With rVV10, we obtain for CS₂ (C2/c) a compression modulus of 8 GPa. Calculations on Co3Pt4Cu5 (P3m1) (on the lattice of Co3Ag4Cu5) with SevenNet-0 (machine-learned potential) yield a compression modulus of 138 GPa. With GGA-PBEsol, we obtain for Mo₄SiGe (Pmc2₁) a compression modulus of 228 GPa. Calculations on CaNaP (F4̄3m) with PBEsol+D3 yield a compression modulus of 39 GPa. Calculations on PtNi₃Ca₈ (Pm) with PET-OMat-S (machine-learned potential) yield a compression modulus of 25 GPa. With PET-OMat-S (machine-learned potential), we obtain for Zn₃MgTe₄ (P4̄m2) a compression modulus of 40 GPa. Calculations on CoRu₄Zr₅ (P4/mmm) with SevenNet-l3i5 (machine-learned potential) yield a compression modulus of 174 GPa. With MACE-MPA-0 (machine-learned potential), we obtain for GaNi₃Pd₄ (I4/mmm) a compression modulus of 166 GPa. With PET-MAD-S 1.6 (machine-learned potential), we obtain for Zr3Au2 (I4/mmm) a compression modulus of 102 GPa. With PET-OMat-S (machine-learned potential), we obtain for Ag₂Au₆Mn (C2/m) a compression modulus of 118 GPa. With HSE, we obtain for Mo₃W₄ (R3̄m) a compression modulus of 313 GPa. With PET-OMat-S (machine-learned potential), we obtain for Mn₂N (Pnnm) a compression modulus of 126 GPa. Calculations on Nb3TiN3 (Immm) with SevenNet-l3i5 (machine-learned potential) yield a compression modulus of 255 GPa. With CHGNet 0.3.0 (machine-learned potential), we obtain for CrRbSe₂O₈ (P3̄) a compression modulus of 22 GPa. With MACE-MPA-0 (machine-learned potential), we obtain for Ga₂InB₂As₅ (R3m) a compression modulus of 67 GPa. Calculations on NiPd₂Ta (I4/mmm) with PET-OMat-S (machine-learned potential) yield a compression modulus of 217 GPa.